HSE06 predicts that HgGe$_5$Si$_2$SbAs (space group P3m1, no. 156) has a calculated band gap of 0.54 eV.
r2SCAN predicts that Al$_3$Zr$_6$BC$_7$ (space group R3m, no. 160) (spin-orbit: if heavy) has an electrical resistivity of a square nanowire 8 nm wide at 300 K (r2SCAN, with any SOC correction) of 48.5 μΩ·cm.
Measurements on HgBr2 (Cmc21) find a formation enthalpy of -40.8 kcal/mol (single crystal, 298 K). r²SCAN+rVV10 gives HgBr$_2$ (space group R-3m, no. 166) a formation energy of -0.52 eV/atom.
r²SCAN+rVV10 gives SnCd$_3$Hg$_3$TlAs$_3$Se$_{12}$ (space group R3, no. 146) a shear modulus G of 10 GPa and a Young's modulus of 26 GPa.
r²SCAN+rVV10 predicts that Cd$_3$MgSb$_8$ (space group C222, no. 21) has a V/N of 31.2 Å3/atom.
HSE06 predicts that SnCaNaBrCl$_4$ (space group P2$_1$/c, no. 14) has a calculated direct band gap of 4.33 eV and a calculated band gap with SOC of 4.09 eV.
derived from AMSET without the carriers' screening of phonons (r²SCAN's bands fitted to HSE06's, with spin-orbit coupling), and from the phonons' Boltzmann equation (r²SCAN) predicts that InCdHgCuTe$_4$ (space group I-4, no. 82) (temperature: 300) has a peak p-type ZT at 600 K with the lattice thermal conductivity scaled from 300 K of 0.71.
r2SCAN predicts that RuP$_3$ (space group Im-3, no. 204) has a magnetization M of 0.00 Bohr magnetons per atom.